{"compound": "CuInP2Se6", "system": "2D form", "method": "GGA-PBEsol", "electron effective mass m* [m₀]": 0.16}
{"compound": "Pb3Si (lead silicide)", "space_group": "R3m", "method": "revTPSS", "remark": "doubtful: it includes the strain energy of another functional's geometry", "formation energy [eV atom⁻¹]": 0.52}
{"compound": "AgAlO2 (silver aluminum oxide)", "space_group": "P4/mmm", "system": "at the lattice parameters of AgGaO2", "method": "LDA", "remark": "doubtful", "density of states within about 0.2 eV of the Fermi energy [states/eV per atom]": 0.198}
{"compound": "Pd2TeSeS2", "system": "2D form, +2% in-plane biaxial strain", "method": "GGA-PBE", "E(ε) − E(0) [meV atom⁻¹]": 7.205, "mean in-plane 2D stress (positive = tensile) [N/m]": 1.054}